[r2SCAN+rVV10] a-SiO0.348N1.101 (remark: a learned potential made the glass): optical dielectric constant = 3.68, total static dielectric constant = 7.51
[r2SCAN+rVV10] amorphous 44.9Nb2O5-33.3TiO2-21.7ZrO2 (mol%) (remark: a learned potential made the glass): optical dielectric constant = 4.72, total static dielectric constant = 26.3
[r2SCAN+rVV10] a-Ge33Si8S30Se29 (remark: a learned potential made the glass): optical dielectric constant = 7.00, total static dielectric constant = 13.0
[r2SCAN+rVV10] amorphous 67.1SiO2-9.2La2O3-17.3TiO2-6.4B2O3 (mol%) (remark: a learned potential made the glass): optical dielectric constant = 2.81, total static dielectric constant = 8.08